(112̄0) PdK₂C₂ surface [#164], 10.4 Å film by HSE06@PBE => electron affinity 1.37 eV
(100) NbRuO₄ surface [#65], 13.0 Å film by DFT (PBE) => D(E) averaged from about 0.2 eV below to about 0.2 eV above EF 0.697 states/eV per atom
(110) CoWHf surface [#69], 4.3 Å film by MACE-MPA-0 (machine-learned potential) => surface formation energy 2.05 J m-2
(010) WMnSi₂ surface [#38], 6.0 Å film by DFT (PBEsol) (remark: doubtful) => avg. NN distance rNN 2.351 Å, slab thickness d between the centres of the outermost atoms 4.744 Å, smallest interatomic separation 2.304 Å